Calculated properties

r²SCAN run on CoLaN3 (space group C2/m, monoclinic) finished: mean Bader basin volume (La) = 21.7 Å³, mean Bader basin volume (Co) = 14.8 Å³, mean Bader basin volume (N) = 14.0 Å³
r²SCAN run on InLa3Si (space group Fmm2, orthorhombic) finished: mean Bader basin volume (La) = 26.8 Å³, mean Bader basin volume (In) = 39.0 Å³, mean Bader basin volume (Si) = 34.9 Å³
r²SCAN run on AgKSO4 (space group P31c, trigonal) finished: mean Bader basin volume (K) = 20.6 Å³, mean Bader basin volume (Ag) = 22.3 Å³, mean Bader basin volume (S) = 3.6 Å³, mean Bader basin volume (O) = 16.2 Å³
r²SCAN run on IrRh2Zr3 (space group Cmmm, orthorhombic) finished: mean Bader basin volume (Zr) = 13.2 Å³, mean Bader basin volume (Rh) = 21.4 Å³, mean Bader basin volume (Ir) = 23.9 Å³
r2SCAN+U run on CrV5P6O24 (space group P1, triclinic) finished: mean Bader basin volume (Cr) = 7.6 Å³, mean Bader basin volume (V) = 8.3 Å³, mean Bader basin volume (P) = 2.8 Å³, mean Bader basin volume (O) = 14.8 Å³
r²SCAN run on Zn5Pd3Ba2 (space group Ibam, orthorhombic) finished: mean Bader basin volume (Ba) = 25.6 Å³, mean Bader basin volume (Pd) = 24.2 Å³, mean Bader basin volume (Zn) = 17.8 Å³
r²SCAN run on SiS2 (silicon disulfide) (space group Pna21, orthorhombic) finished: mean Bader basin volume (Si) = 5.9 Å³, mean Bader basin volume (S) = 30.3 Å³
r2SCAN+rVV10 run on C6H22N2O6P2 (space group P21/c, monoclinic) finished: mean Bader basin volume (C) = 8.0 Å³, mean Bader basin volume (H) = 5.1 Å³, mean Bader basin volume (P) = 3.8 Å³, mean Bader basin volume (O) = 18.3 Å³, mean Bader basin volume (N) = 13.1 Å³
r²SCAN run on Al24Pd9La4 (space group P-1, triclinic) finished: mean Bader basin volume (La) = 21.7 Å³, mean Bader basin volume (Pd) = 31.8 Å³, mean Bader basin volume (Al) = 11.8 Å³
r2SCAN+rVV10 run on tetragonal TlInSe2 (space group I4/mcm) finished: mean Bader basin volume (Tl) = 27.8 Å³, mean Bader basin volume (In) = 19.4 Å³, mean Bader basin volume (Se) = 32.1 Å³
r²SCAN run on InK3C12O12F18 (space group P-3, trigonal) finished: mean Bader basin volume (K) = 20.7 Å³, mean Bader basin volume (In) = 11.9 Å³, mean Bader basin volume (C) = 4.0 Å³, mean Bader basin volume (O) = 17.4 Å³, mean Bader basin volume (F) = 15.7 Å³
r²SCAN run on Cu4LaAsP2 (space group P4/nmm, tetragonal) finished: mean Bader basin volume (La) = 19.9 Å³, mean Bader basin volume (Cu) = 12.8 Å³, mean Bader basin volume (As) = 19.3 Å³, mean Bader basin volume (P) = 18.6 Å³
r²SCAN run on H-phase Ti2CS finished: mean Bader basin volume (Ti) = 8.7 Å³, mean Bader basin volume (C) = 13.5 Å³, mean Bader basin volume (S) = 19.0 Å³
r²SCAN run on PdY2Ge3 (space group Pmm2, orthorhombic) finished: mean Bader basin volume (Y) = 16.1 Å³, mean Bader basin volume (Pd) = 23.6 Å³, mean Bader basin volume (Ge) = 22.9 Å³
r²SCAN run on Ga3Pt2Rh3 (space group Immm, orthorhombic) finished: mean Bader basin volume (Rh) = 16.1 Å³, mean Bader basin volume (Pt) = 16.8 Å³, mean Bader basin volume (Ga) = 10.5 Å³
r²SCAN run on VTi4SiSb2 (space group I4/mcm, tetragonal) finished: mean Bader basin volume (Ti) = 11.9 Å³, mean Bader basin volume (V) = 13.3 Å³, mean Bader basin volume (Si) = 19.9 Å³, mean Bader basin volume (Sb) = 27.3 Å³
r²SCAN run on Hf2Ta5Fe6 (space group R-3m) finished: mean Bader basin volume (Hf) = 14.3 Å³, mean Bader basin volume (Ta) = 16.9 Å³, mean Bader basin volume (Fe) = 14.2 Å³
r²SCAN run on Zn2Ag4Sr3 (space group C2/m, monoclinic) finished: mean Bader basin volume (Sr) = 20.8 Å³, mean Bader basin volume (Ag) = 31.0 Å³, mean Bader basin volume (Zn) = 24.9 Å³
r²SCAN run on Ca3Ge5 (space group Cmcm) finished: mean Bader basin volume (Ca) = 14.4 Å³, mean Bader basin volume (Ge) = 27.4 Å³
r²SCAN run on Al3Mg4 (space group P63/m, hexagonal) finished: mean Bader basin volume (Mg) = 8.3 Å³, mean Bader basin volume (Al) = 34.2 Å³
r²SCAN run on SnGaZn4 (space group F-43m, cubic) finished: mean Bader basin volume (Zn) = 15.3 Å³, mean Bader basin volume (Ga) = 19.5 Å³, mean Bader basin volume (Sn) = 23.6 Å³
r2SCAN+rVV10 run on ordered Ba2SiTe2.5Se1.5 (space group P1, triclinic) finished: mean Bader basin volume (Ba) = 28.4 Å³, mean Bader basin volume (Si) = 12.2 Å³, mean Bader basin volume (Te) = 46.8 Å³, mean Bader basin volume (Se) = 35.8 Å³
r²SCAN run on RhNiScSi2 (space group I-4m2, tetragonal) finished: mean Bader basin volume (Sc) = 11.1 Å³, mean Bader basin volume (Ni) = 13.2 Å³, mean Bader basin volume (Rh) = 19.3 Å³, mean Bader basin volume (Si) = 14.5 Å³
r²SCAN run on Cr3Ta3N (space group Fd-3m, cubic) finished: mean Bader basin volume (Ta) = 14.9 Å³, mean Bader basin volume (Cr) = 12.8 Å³, mean Bader basin volume (N) = 9.8 Å³
r²SCAN run on NiCr11S16 (space group P-1) finished: mean Bader basin volume (Ni) = 10.6 Å³, mean Bader basin volume (Cr) = 9.8 Å³, mean Bader basin volume (S) = 22.0 Å³
r²SCAN run on Pd2CoFe (space group Cm, monoclinic) finished: mean Bader basin volume (Fe) = 10.6 Å³, mean Bader basin volume (Co) = 11.2 Å³, mean Bader basin volume (Pd) = 16.0 Å³
r2SCAN+U run on Tl4Mn3InF12 (space group Im-3m) finished: mean Bader basin volume (Tl) = 26.9 Å³, mean Bader basin volume (Mn) = 9.7 Å³, mean Bader basin volume (In) = 14.4 Å³, mean Bader basin volume (F) = 14.0 Å³
r²SCAN run on Mn4HfGe6 (space group Fmm2, orthorhombic) finished: mean Bader basin volume (Hf) = 15.8 Å³, mean Bader basin volume (Mn) = 11.9 Å³, mean Bader basin volume (Ge) = 18.5 Å³
r²SCAN run on AgNi4Y (space group F-43m, cubic) finished: mean Bader basin volume (Y) = 13.3 Å³, mean Bader basin volume (Ni) = 13.1 Å³, mean Bader basin volume (Ag) = 17.4 Å³
r²SCAN run on Ag3MgAs2O8 (space group P1, triclinic) finished: mean Bader basin volume (Ag) = 19.9 Å³, mean Bader basin volume (Mg) = 5.1 Å³, mean Bader basin volume (As) = 7.8 Å³, mean Bader basin volume (O) = 15.6 Å³
r²SCAN run on ordered Ba0.5Sr0.5Zn (space group Pmc21, orthorhombic) finished: mean Bader basin volume (Ba) = 34.9 Å³, mean Bader basin volume (Sr) = 26.1 Å³, mean Bader basin volume (Zn) = 36.2 Å³
r²SCAN run on In3Pd4Sc2 (space group P-3m1, trigonal) finished: mean Bader basin volume (Sc) = 10.9 Å³, mean Bader basin volume (Pd) = 20.8 Å³, mean Bader basin volume (In) = 19.2 Å³